Computed values

Crystal, System, Functional, Remark, ⁶⁷Zn C_Q [MHz], η_Q
a-InGaZnO₄ (cooling rate 270 K/ps), "Zn atom (neighbours O at 1.89, 1.90, 2.02 and 2.10 Å; nearest metal Ga at 2.73 Å; 2.56 Å from the defect) at interstitial H (charge +1; as a hydroxyl; nearest metals Ga at 2.4 Å, Zn at 2.4 Å, Zn at 2.6 Å, Zn at 2.9 Å and Zn at 3.2 Å)", r2SCAN, such values missed their lab check; a learned potential made the glass, -25.3, 0.78